Computed values

According to PBE+U, Li3WCo4O8 (C2/m) has a net magnetic moment μ of 0.1 μ_B/atom.
At the vdW-DF2 level, ordered W$_{0.5}$Mo$_{0.5}$Al$_{2}$ (F222, no. 22) shows a DOS near E$_{F}$ (about ±0.2 eV) of 0.457 states/eV per atom.
At the GFN1-xTB (tight binding) level, the zirconium platinum selenide ZrPtSe$_{4}$ (P-3m1, no. 164) (remark: doubtful: it relaxed to a cell whose proportions differ from the given one's by over 8%; without LO-TO splitting) shows a highest optical phonon frequency at Γ of 208 cm⁻¹.
According to HSEsol, In$_{7}$P$_{5}$As$_{2}$ (C2, no. 5) (C2 order with 48% unlike pairs) has a calculated band gap of 1.0 eV.